First-principles data

Compound; Symmetry; System; Functional; Remark; Log10 of the equilibrium pairing constant (the pairs' concentration over the product of the lone atoms', all per host atom, in dilute solution at 100 °C); Log10 of the equilibrium pairing constant (the pairs' concentration over the product of the lone atoms', all per host atom, in dilute solution at 400 °C)
Cu; Fm-3m; interstitial N paired with Ti substituting for Cu, 108-site supercell; r2SCAN meta-GGA; "not checked against measurements; only an order of magnitude, with no vibrational entropy"; 20.7; 11.8
Al; Fm-3m; interstitial O paired with Mn substituting for Al, 108-site supercell; r2SCAN meta-GGA; "not checked against measurements; may not be converged with the k-mesh; only an order of magnitude, with no vibrational entropy"; 1.6; 1.4